When A15 Nb3Pt (at a pressure of 6 GPa) is calculated with PBEsol (remark: without LO-TO splitting), the highest Γ-point phonon frequency is 286 cm^-1.
We ran SevenNet-0+D3(BJ) (machine-learned potential) on PbSrZr2O6 in Amm2, No. 38 (remark: without LO-TO splitting) and found that its highest Γ-point phonon frequency is 743 cm^-1.
When LuNaSSe in I4_1md, No. 109 is calculated with PET-MAD-S 1.6 (machine-learned potential) (remark: without LO-TO splitting), the highest Γ-point phonon frequency is 265 cm^-1.
We ran Tersoff (force field) on GeSi5 in Imm2 (at 8 GPa) (remark: without LO-TO splitting) and found that its highest Γ-point phonon frequency is 586 cm^-1.